First-principles data

1. trigonal PbBr2 (lead bromide) (P-3m1): r2SCAN+rVV10 mass density 5.78 g cm⁻³, energy relative to the most stable decomposition products 42 meV atom⁻¹, atomisation energy per atom 3.04 eV per atom [measured: PbBr2 (Pnma): density = 6.66 g/cm³ (given as specific gravity), cohesive energy = 2.4 eV per atom]
2. monoclinic Tl2Rh5O10 (P21/m): DFT (r2SCAN) mass density 6.95 g cm⁻³, energy relative to the most stable decomposition products 32 meV atom⁻¹, atomisation energy per atom 4.40 eV per atom, density of states at the Fermi energy 0.57 per eV per atom
3. tetragonal NaLiCuAl4Si2 (I4mm): DFT (r2SCAN) mass density 2.64 g cm⁻³, energy relative to the most stable decomposition products 32 meV atom⁻¹, atomisation energy per atom 3.54 eV per atom, density of states at the Fermi energy 0.17 per eV per atom
4. Ba2Ga2Se5 (Pbca): r2SCAN+rVV10 mass density 5.20 g cm⁻³, energy relative to the most stable decomposition products -3 meV atom⁻¹, atomisation energy per atom 4.20 eV per atom